DFT results

formula; symmetry; theory; result
In3Se; Cmmm; r2SCAN+rVV10; "In 5s orbital occupancy per atom 1.3; centre of gravity of the occupied In 5s states with respect to the Fermi energy -4.92 eV; In 5p orbital occupancy per atom 1.6; Se 4p orbital occupancy per atom 4.4; centre of gravity of the occupied Se 4p states with respect to the Fermi energy -3.51 eV"
RbVF₄·2H₂O; C2/c; r2SCAN+U; "E_VBM − E_VBM(opposite spin) 3.12 eV; width of the fully spin-polarized energy window above the CBM 1.25 eV"